Computed values

1. Ge6Si3C [R3m], -1.2% biaxial strain parallel to (0001): PET-MAD-S 1.6 (machine-learned potential) strain energy per atom 3.242 meV per atom, mean in-plane normal stress in the tension-positive convention -2.266 GPa
2. Se2S [P1], (001) in-plane biaxial strain of -3.6%, no out-of-plane cell relaxation: TASK average electron effective mass 0.49 m0
3. Pb7Se3Te4 [R-3m], R-3m order with 29% unlike pairs: r2SCAN atomic volume 32.5 Å3/atom
4. CdIn2SnAs3P [Cc]: PET-OMAD-S (machine-learned potential) speed of sound (shear waves, polycrystal) 2.143 km/s, Debye temperature ΘD from the average sound velocity 236.5 K
5. MnPdNi5 [Imm2]: PET-OMat-S (machine-learned potential) K0 225 GPa
6. ordered Ba0.75Sr0.25NiO2 [Imm2], uniaxial [001] strain of +0.5%: r2SCAN atomic volume 15.3 Å3/atom
7. TiMnPdCd [Pmmm], -0.75% biaxial strain parallel to (010): PBEsol (remark: doubtful) longest Ti bond length in the first coordination shell 2.921 Å, strain along the (010) plane normal 0.768 %
8. gold(III) chloride [P2_1/c], +1% biaxial strain parallel to (001): DD-PBE0 calculated direct gap Eg,dir 3.516 eV
9. HfPdPtAl [F-43m]: r2SCAN atomic volume 16.4 Å3/atom
10. GaBPAs [R3m], +2.4% biaxial strain in the (0001) plane, other dimensions held: r2SCAN strain energy per atom 14.65 meV per atom, mean in-plane normal stress in the tension-positive convention 5.525 GPa
11. WNiCoCu [F-43m]: PBEsol calculated E_gap 0.00 eV
12. NbMo3Se7Te [P3m1]: LDA average DOS within approximately ±0.4 eV of the Fermi level 0.286 states/eV per atom